gaseous CrO2I2⁻ (doublet, anion of: diiododioxochromium) was studied in ωB97X-D3(BJ), where its Hirshfeld charge on the Cr atom equals 0.46 e, its Hirshfeld charge on each O atom equals -0.39 e, its Hirshfeld charge on each I atom equals -0.34 e, its Hirshfeld spin population on the Cr atom equals 1.04, its Hirshfeld spin population on each O atom equals -0.05 and its Hirshfeld spin population on each I atom equals 0.03.